Computed values

AlNTi₂ (space group P6₃/mmc), Geᵢ
functional: RPBE on r²SCAN geometries
remark: not checked against measurements
solution energy of Ge relative to bulk Ge: 1.86 eV

MoN (space group Pnma), Pd(N), rich limits from the elemental reference phases or the onset of spontaneous vacancy formation, neglecting secondary compound phases
functional: r2SCAN
remark: not checked against measurements; the perfect host can distort, which makes this less sure
defect formation energy of dissolved Pd, Mo-rich chemical potentials, bulk Pd reference: 5.12 eV
defect formation energy of dissolved Pd, N-rich chemical potentials, bulk Pd reference: 6.14 eV

extra Tl atom in fluorosilicate glass (SiOF) with 7% F, charge state +1, E_F at midgap, averaged over the lowest-energy site of each cell
functional: HSE06 on r²SCAN geometries
remark: not checked against measurements; the glass is a bond-switching model
solution energy relative to a free thallium atom: -2.34 eV

Al₃Ni₂ (space group P-3m1), Pd(Al), most favorable crystallographically distinct site, rich conditions limited only by the pure elements or spontaneous vacancies, no other intermetallics or compounds included
functional: r2SCAN
remark: not checked against measurements
defect formation energy of dissolved Pd, Ni-rich chemical potentials, bulk Pd reference: -0.04 eV
defect formation energy of dissolved Pd, Al-rich chemical potentials, bulk Pd reference: 1.03 eV

B₂Nb (space group P6/mmm), O bound to the B vacancy, O coordination: 1 B, vacancy E_f included, O ref.: H₂O with H₂ evolved, B ref.: pure element
functional: r²SCAN+rVV10 on rescaled r²SCAN geometries
remark: not checked against measurements; the real crystal is probably full of vacancies, unlike this ideal one
E_sol (no ZPE): 3.27 eV
impurity solution energy after r2SCAN zero-point correction: 3.05 eV

an extra Hf atom in amorphous W4N, relaxed from the largest voids, mean over sites
functional: PBEsol on r²SCAN geometries
remark: not checked against measurements; a learned potential made the glass; the glass settled further at some sites
solution energy referenced to bulk Hf: -0.30 eV

MoP (space group P-6m2), Zr on Mo's site, rich limits set by the pure elements or spontaneous vacancies, ignoring other compounds
functional: optB86b-vdW on r²SCAN geometries
remark: not checked against measurements
defect formation energy of dissolved Zr, Mo-rich chemical potentials, bulk Zr reference: -0.77 eV
defect formation energy of dissolved Zr, P-rich chemical potentials, bulk Zr reference: -2.14 eV

CZr (space group Fm-3m), Na(Zr), rich limits from the elemental reference phases or the onset of spontaneous vacancy formation, neglecting secondary compound phases
functional: PBEsol on r²SCAN geometries
remark: not checked against measurements
defect formation energy of dissolved Na, Zr-rich chemical potentials, bulk Na reference: 6.44 eV
defect formation energy of dissolved Na, C-rich chemical potentials, bulk Na reference: 5.47 eV

NTa (space group P-62m), Sc(Ta), most favorable crystallographically distinct site, rich conditions limited only by the pure elements or spontaneous vacancies, no other intermetallics or compounds included
functional: r2SCAN
remark: not checked against measurements; may not be converged with the cell's size
defect formation energy of dissolved Sc, Ta-rich chemical potentials, bulk Sc reference: -2.00 eV
defect formation energy of dissolved Sc, N-rich chemical potentials, bulk Sc reference: -4.70 eV

Nb4N3 (space group I4/mmm), Cr on Nb's site, the lowest of the inequivalent sites, rich limits set by the pure elements or spontaneous vacancies, ignoring other compounds
functional: RPBE on r²SCAN geometries
remark: not checked against measurements
defect formation energy of dissolved Cr, Nb-rich chemical potentials, bulk Cr reference: 1.26 eV
defect formation energy of dissolved Cr, N-rich chemical potentials, bulk Cr reference: -0.11 eV

RuSi (space group Pm-3m), Cr(Ru), rich limits from the elemental reference phases or the onset of spontaneous vacancy formation, neglecting secondary compound phases
functional: r2SCAN
remark: not checked against measurements; may not be converged with the cell's size
defect formation energy of dissolved Cr, Ru-rich chemical potentials, bulk Cr reference: -0.01 eV
defect formation energy of dissolved Cr, Si-rich chemical potentials, bulk Cr reference: -0.28 eV

MgAl₂O₄ with an amorphous structure, one triplet O2 molecule, site of lowest insertion energy in one supercell, nearest atom of the unperturbed glass 2.29 Å from its center, tightest contact O–Mg 2.24 Å
functional: r²SCAN+rVV10
remark: not checked against measurements; a learned potential made the glass; bonds of the glass change; the search can miss sites where the gas takes an electron or reacts
solution energy (relative to the free gas, negative if bound): 0.27 eV
ZPE correction to the solution energy: 0.05 eV

MoC (space group P-6m2), Ir on Mo's site
functional: RPBE on r²SCAN geometries
remark: not checked against measurements
Ir impurity formation energy, referenced to bulk Ir and bulk Mo: 1.50 eV

NV (space group P-6m2), Ag(V)
functional: PBEsol on r²SCAN geometries
remark: not checked against measurements
Ag impurity formation energy, referenced to bulk Ag and bulk V: 6.82 eV

an extra Ga atom in amorphous Ti42C17N41, relaxed from the largest voids, mean over sites
functional: PBEsol on r²SCAN geometries
remark: not checked against measurements; a learned potential made the glass
solution energy referenced to bulk Ga: 0.47 eV

B₂Ti (space group P6/mmm), Os(B), rich limits from the elemental reference phases or the onset of spontaneous vacancy formation, neglecting secondary compound phases
functional: PBEsol on r²SCAN geometries
remark: not checked against measurements; may not be converged with the cell's size
defect formation energy of dissolved Os, Ti-rich chemical potentials, bulk Os reference: 6.77 eV
defect formation energy of dissolved Os, B-rich chemical potentials, bulk Os reference: 8.46 eV